Computed values

With PET-OMat-S (machine-learned potential), we obtain for AgAuAl$_2$O$_4$ (space group No. 164) (2:2 superlattice) a shear modulus (Hill average) of 71.24 GPa, a Young's modulus (Hill average) of 186.3 GPa and a Poisson's ratio (Hill average) of 0.308.